First-principles data

Formula & Space group & Method & Remark & Mixing enthalpy with respect to P3m1 PdAuAgSn2 and P3m1 PdAuAgIn2 [meV atom⁻¹] \\
\hline
Pd3Au3Ag3InSn5 & R3 & PET-OMat-S (machine-learned potential) & doubtful: the cell and its end members may not have kept one structure & 1.716 \\